Computed values

formula; case; theory; remark; NQCC C_Q for ¹⁷O [MHz]
a-Ga-Zn-O (cation ratio Ga:Zn = 1:2); "O atom (bonded to 1 Ga and 2 Zn; to 2 Ga and 2 Zn without the defect; 2.23 Å from the defect) at an O vacancy (charge 0; the missing O was bonded to 1 Ga and 3 Zn; nearest metals Ga at 1.4 Å, Zn at 2.0 Å, Zn at 2.4 Å, Zn at 2.5 Å and Ga at 3.4 Å)"; HSE06 on r²SCAN geometries; "such values missed their lab check; a learned potential made the glass; includes a lasting rearrangement of the glass"; 5.54